## amorphous HfO₂ with 6.7 OH groups/nm², surface O atom (bonded to H and Hf, and to Ta of the adsorbate; donating an H bond to O; 1.7 Å below the adsorbate-free surface's top heavy atom) beside the adsorbed product of the step O-H* + TaCl5 → O-TaCl4* + HCl, θ = 0.84 nm⁻²
HSE06 ΔSCF on r²SCAN+rVV10 geometries results
remark: its lab check passed, but had no case like this; one small patch, and a learned potential made the glass; the product may have lower forms
core-level O 1s binding energy (from the vacuum level of the adsorbate-free surface, calibrated to one measured line): 536.43 eV
core-level O 1s binding-energy shift (relative to the substrate's own line): 2.08 eV

## solution-phase equilibrium [Ba(HO₂)(H₂O)₈]⁺ ⇄ [Ba(HO₂)(OH)(H₂O)₆] + H⁺ + H₂O (solvent: water), ligand, in any protonation state: peroxide
LC-ωPBE-D3(BJ)/SMD//B3LYP-D4 with no outer waters and a literature proton hydration energy results
remark: the same calculation in ωB97M-V/SMD missed its lab check; the method's mean absolute error on like measurements is 4.1 log units
pKa at 25 °C: 18.7

## β-Si₃N₄(0001) with surface group densities of 6.0 nm⁻² for NH₂ and 6.0 nm⁻² for NH, etch step (*N)2(*NH)Si(CH3) + HF(g) + H2O(g) → (*N)2SiF(CH3)···*NH2 + H2O(g) (HF adding across the Si-N back bond (to *NH), with H2O as the proton's relay), cell area 1.50 nm²
HSE06-D3(BJ)//r²SCAN+rVV10 results
remark: not checked against measurements; a proton is already shared or passed in the adsorbed state
co-adsorption energy of both molecules before reaction (negative if bound): -1.28 eV

## Ga₂O₃ in the amorphous phase, Ga atom (bonded to 4 O; 3.09 Å from the defect) at interstitial H (charge +1; as a hydroxyl; nearest metals Ga at 2.5 Å, Ga at 2.5 Å, Ga at 2.6 Å, Ga at 2.8 Å and Ga at 2.8 Å)
r2SCAN results
remark: not checked against measurements; a learned potential made the glass; without the cell's charged background, about 0.2 eV higher per unit of positive charge; with the core hole its sign may differ
initial-state Ga 1s binding-energy shift (relative to its element's mean in the defect-free film): 0.19 eV
initial-state Ga 1s binding-energy shift (relative to the same atom without the defect): 0.07 eV